r²SCAN gives Ag8 Al4 Sr1 in I4/mmm a mean atomic volume of 19 Å^3/atom. r²SCAN gives Hᵢ in Ca2 Ga3 Zn1 in Cm an interstitial hydrogen binding energy of 0.01 eV, an effective volume of one added hydrogen atom of 3.2 Å³ and a change in the cell's net magnetic moment due to a single hydrogen interstitial of 0.00 μB. HSE06 gives CsAgZrTe3 in P21/m a computed lowest direct bandgap of 0.79 eV and a computed Eg^SOC of 0.54 eV. r²SCAN+rVV10 gives the (010) facet of Ca3 Ga9 Pd2 in Immm a surface energy of 1.2 J/m2. the study of a defect (r²SCAN, against HSE06's band edges) gives Mo_Lu in Lu2 Mo3 O12 in Pbcn a ΔHf of the defect at EF = E_VBM + Eg/2 in its most favorable growth limit of 0.23 eV. r²SCAN gives Se4 Ti5 in I4/m (ISPIN = 1) a mean atomic volume of 18 Å^3/atom. r²SCAN gives the (111) surface of double perovskite Ba2MnWO6 in Fm-3m a r²SCAN adsorption energy E_ads of molecularly adsorbed H₂O of -0.84 eV. r²SCAN+rVV10 predicts that the (112̄3) facet of Pd3 S8 in R3̄ has a surface energy of 0.6 J/m2. G0W0 from HSE06 gives wurtzite InSb (start: HSE06) a minimum direct energy gap Eg from HSE06-based G₀W₀ of 0.39 eV and an excess of the smallest direct quasiparticle bandgap over the fundamental one in one-shot GW from HSE06 of 0.00 eV. In experiments on InSb (zincblende, F-43m), the band gap is 0.17 eV (300 K). r²SCAN gives the (001) facet of La1 Li3 Pd2 in C2/m a work function of 2.7 eV. r²SCAN+rVV10 gives the (001) facet of Hf1 Mo1 O4 in P2₁/c a surface energy of 1.8 J/m2. r²SCAN+rVV10 gives the (101) facet of Ag2 As1 Cu1 Se4 in I4̄2m (remark: perhaps lowered by a distortion) a surface energy of 0.4 J/m2.